Task: estimate the PBEsol result for a (010) slab of In1 Pt2 Y1 (film thickness ~9 Å, plane indexed on the ordered lattice, Cd replacing the outermost In atoms).
Answer: WF 4.22 eV

Q: What does HSE06 give for the (010) surface of Ag7Zn2Ga2 in Imm2 (17.6 Å film)?
A: The WF is 4.20 eV.

Q: What does r²SCAN give for a (112̄0) slab of Ag2 Al1 Cu4 in R3m (4.1 Å thick film)?
A: The WF is 4.45 eV.

Task: estimate the r²SCAN result for a (110) slab of Al1 Ir2 Mo1 in P4/mmm (4.0 Å thick film).
Answer: WF 4.87 eV

Q: What does r²SCAN give for a Nb atom occupying a Ti lattice site in a sheet of S6 Sn2 Ti1 (1 out of 4)?
A: The WF is 6.18 eV.

Task: estimate the HSE06 result for a (110) film of LaYInGa (about 8 Å thick).
Answer: WF 3.45 eV

Q: What does PBEsol give for a (110) slab of Ir4 Mg1 (~13 Å thick ({210} of the parent cubic lattice), outermost Ir replaced by Cu)?
A: The WF is 4.98 eV.

Q: What does PBEsol give for a (100) slab of Nb7 Ru1 in I4/mmm (11.4 Å thick film)?
A: The WF is 4.48 eV.

Task: estimate the r²SCAN result for a (101̄0) slab of Ag7 Pd2 in P3̄1m (12.8 Å thick film).
Answer: WF 4.37 eV

Q: What does r²SCAN give for a (001) film of Pt2NiCu3 (about 11 Å thick (on the ordered crystal's own axes), with Ru for the outermost Cu) (remark: doubtful)?
A: The WF is 5.19 eV.

Task: estimate the PBEsol result for a (010) slab of Ni5 Pt6 Si1 in Cmmm (17.3 Å thick film).
Answer: WF 5.34 eV

Task: estimate the optB88-vdW result for a (010) slab of Bi1 Rh1 Sr1 in P2₁/m (4.5 Å thick film).
Answer: WF 2.82 eV

Q: What does MVS give for a (112̄0) slab of O1 Zr3 (thickness: approx. 11 Å)?
A: The WF is 3.36 eV.

Q: What does r²SCAN+SOC give for a (111) slab of B1 Ir6 Sc2 in Fm3̄m (4.6 Å thick film)?
A: The WF is 4.83 eV.

Q: What does HSE06 give for a (110) slab of Fe4 Hf5 Ta1 in P4/mmm (4.4 Å thick film)?
A: The WF is 3.96 eV.

Task: estimate the PBEsol+SOC result for a (001) slab of As1 La5 P4 (approx. thickness: 11 Å, orientation: {110} (parent cubic basis)).
Answer: WF 3.32 eV